Computed values

When Au₂RuTe₃ (Pm, #6) is calculated with r2SCAN+rVV10, the theoretical density is 10.24 g/cm^3, the formation energy ΔEcp relative to the most competing phases is 65 meV atom⁻¹, the E_coh is 3.81 eV per atom and the DOS at the Fermi level is 0.14 per eV per atom.
We ran r2SCAN meta-GGA on NiZn₂Al (P4mm, #99) and found that its theoretical density is 6.85 g/cm^3, its formation energy ΔEcp relative to the most competing phases is 71 meV atom⁻¹, its E_coh is 3.08 eV per atom and its DOS at the Fermi level is 0.33 per eV per atom.
When Pd₅AgTe (P4/mmm, #123) is calculated with r2SCAN meta-GGA, the theoretical density is 10.61 g/cm^3, the E_coh is 3.85 eV per atom and the DOS at the Fermi level is 0.381 per eV per atom.
We ran r2SCAN meta-GGA on Tc₉Ge (Amm2, #38) and found that its theoretical density is 11.18 g/cm^3, its formation energy ΔEcp relative to the most competing phases is 1 meV atom⁻¹, its E_coh is 6.07 eV per atom and its DOS at the Fermi level is 0.70 per eV per atom.
We ran r2SCAN+rVV10 on CuAuTa₂Se₅ (P2₁/m, #11) and found that its theoretical density is 8.86 g/cm^3, its formation energy ΔEcp relative to the most competing phases is 107 meV atom⁻¹, its E_coh is 4.84 eV per atom and its DOS at the Fermi level is 0.28 per eV per atom.
We ran r2SCAN+rVV10 on Zn4Be3Se7 (R3) and found that its theoretical density is 4.99 g/cm^3, its formation energy ΔEcp relative to the most competing phases is 13 meV atom⁻¹ and its E_coh is 3.52 eV per atom.
When W₅Si₂ (P4/nmm, #129) (nonmagnetic calculation) is calculated with r2SCAN meta-GGA, the theoretical density is 15.61 g/cm^3, the E_coh is 7.16 eV per atom and the DOS at the Fermi level is 0.296 per eV per atom.
We ran r2SCAN meta-GGA on MnPdPt₂ (P4/mmm, #123) and found that its theoretical density is 15.38 g/cm^3, its formation energy ΔEcp relative to the most competing phases is -1 meV atom⁻¹, its E_coh is 5.14 eV per atom and its DOS at the Fermi level is 0.79 per eV per atom.
We ran r2SCAN+rVV10 on YBiCo2Se5 (P21/m) and found that its theoretical density is 5.96 g/cm^3, its formation energy ΔEcp relative to the most competing phases is 81 meV atom⁻¹, its E_coh is 4.16 eV per atom and its DOS at the Fermi level is 0.18 per eV per atom.
When ZnRu₂O₅ (Cc, #9) is calculated with r2SCAN meta-GGA, the theoretical density is 6.73 g/cm^3, the formation energy ΔEcp relative to the most competing phases is 89 meV atom⁻¹ and the E_coh is 4.75 eV per atom.
When YAl₃N₄ (Cmc2₁, #36) is calculated with r2SCAN meta-GGA, the theoretical density is 4.08 g/cm^3, the formation energy ΔEcp relative to the most competing phases is 54 meV atom⁻¹ and the E_coh is 5.92 eV per atom.
When K₂Ba₂SCl₄ (Cmc2₁, #36) is calculated with r2SCAN meta-GGA, the theoretical density is 2.89 g/cm^3, the formation energy ΔEcp relative to the most competing phases is 68 meV atom⁻¹ and the E_coh is 4.00 eV per atom.
We ran r2SCAN+rVV10 on InSiS (P2/m, #10) and found that its theoretical density is 4.50 g/cm^3, its formation energy ΔEcp relative to the most competing phases is 37 meV atom⁻¹ and its E_coh is 3.95 eV per atom.
We ran r2SCAN+rVV10 on Al2MoSe4 (P-1) and found that its theoretical density is 4.75 g/cm^3, its formation energy ΔEcp relative to the most competing phases is 75 meV atom⁻¹ and its E_coh is 4.27 eV per atom.
We ran r2SCAN+rVV10 on δ-rubidium triiodoplumbate and found that its theoretical density is 5.08 g/cm^3, its formation energy ΔEcp relative to the most competing phases is 20 meV atom⁻¹ and its E_coh is 2.79 eV per atom.
When SnGeO₃ (R3̄, #148) is calculated with r2SCAN+rVV10, the theoretical density is 5.45 g/cm^3 and the E_coh is 4.94 eV per atom.
We ran r2SCAN+U on ZrV₂O₆ (Pbca, #61) and found that its theoretical density is 5.07 g/cm^3 and its formation energy ΔEcp relative to the most competing phases is 30 meV atom⁻¹.
We ran r2SCAN+U on chromium(IV) oxide (I4̄2d, #122) and found that its theoretical density is 2.78 g/cm^3, its formation energy ΔEcp relative to the most competing phases is 274 meV atom⁻¹ and its DOS at the Fermi level is 0.06 per eV per atom. When CrO2 (P42/mnm) is measured, the density is 4.9 g/cm³.
When Mg₂IrO₄ (C222₁, #20) is calculated with r2SCAN meta-GGA, the theoretical density is 6.62 g/cm^3, the formation energy ΔEcp relative to the most competing phases is 75 meV atom⁻¹ and the E_coh is 5.16 eV per atom.
When Zn3Ni2Al3S8 (P-4) is calculated with r2SCAN meta-GGA, the theoretical density is 3.66 g/cm^3, the formation energy ΔEcp relative to the most competing phases is 115 meV atom⁻¹, the E_coh is 3.90 eV per atom and the DOS at the Fermi level is 0.46 per eV per atom.
We ran r2SCAN meta-GGA on LaHf₄Mo₂ (Pm, #6) and found that its theoretical density is 10.97 g/cm^3, its formation energy ΔEcp relative to the most competing phases is 72 meV atom⁻¹, its E_coh is 5.80 eV per atom and its DOS at the Fermi level is 0.69 per eV per atom.
We ran r2SCAN+rVV10 on AuSiNS (Pna2₁, #33) and found that its theoretical density is 6.45 g/cm^3, its formation energy ΔEcp relative to the most competing phases is 88 meV atom⁻¹ and its E_coh is 4.79 eV per atom.
When ScAs₃S₆ (P2₁/c, #14) is calculated with r2SCAN+rVV10, the theoretical density is 3.29 g/cm^3, the formation energy ΔEcp relative to the most competing phases is 16 meV atom⁻¹ and the E_coh is 3.85 eV per atom.
We ran r2SCAN meta-GGA on Ta₅F (P2/c, #13) (nonmagnetic calculation) and found that its theoretical density is 14.96 g/cm^3, its E_coh is 7.38 eV per atom and its DOS at the Fermi level is 0.911 per eV per atom.